Task: estimate the r2SCAN result for Ir-substituting Mg at the [001] symmetric tilt Σ5 (310) grain boundary in CsCl-type IrAl (substitutional at the most compressed Ir site, one solute per 0.85 nm²) (remark: not checked against measurements).
Answer: segregation energy E_seg (zero: solute substituting in bulk IrAl, negative: bound) -0.02 eV